{"formula": "SnHg4Se5", "sg": "I4/mmm", "xc": "DFT (r2SCAN)", "lowest zone-centre optic mode frequency (negative when imaginary) [cm-1]": 23.86}
{"formula": "CuNiZr4", "sg": "Cmmm", "xc": "DFT (r2SCAN)", "formation enthalpy [eV/atom]": -0.2}